{"compound": "gaseous V(SMe)4⁻", "system": "triplet, anion of: tetrakis(methanethiolato)vanadium", "method": "ωB97X-D3(BJ)", "net atomic charge of vanadium in the Hirshfeld scheme [e]": 0.18, "Hirshfeld charge on each methanethiolato ligand [e]": -0.29, "integrated spin density on the V atom (Hirshfeld partitioning)": 1.83, "Hirshfeld spin population on each methanethiolato ligand": 0.04}